DFT results

CaMgCoF6 in P-31c
functional: HSE
calculated band gap Eg: 5.25 eV

Li3Bi2PuS6 in C2/m
functional: HSE
calculated band gap Eg: 2.51 eV

Cu6NbVTe8 in P-42m
functional: HSE
calculated band gap Eg: 1.35 eV

LaTa3O9 in C2/m
functional: GW (G0W0@r²SCAN)
calculated band gap Eg: 4.15 eV
measured: LaTa3O9 (perovskite): band gap = 3.87 eV

Li3Y2AlS6 in C2/m
functional: HSE
calculated band gap Eg: 2.84 eV

In3SCl7 in P3m1
functional: HSE
calculated band gap Eg: 3.96 eV

RaAu2O4 in I41/a
functional: HSE
calculated band gap Eg: 3.03 eV

ScIrZn4 in F-43m
functional: HSE
calculated band gap Eg: 0.99 eV